Simulation summary

Calculations on C at the coincidence interface of Mo(110) with O-terminated α-quartz SiO2(0001) (one solute atom per 1.19 nm², matched at 17:6 surface cells, rotated by 4.7°, SiO2 strained by -0.9% and -4.3%) with RPBE (remark: not checked against measurements; an idealized interface, with no sites tried inside the SiO2; the partner has distorted) yield an E_seg,min (from a bulk Mo interstitial site, negative if bound) of -1.24 eV.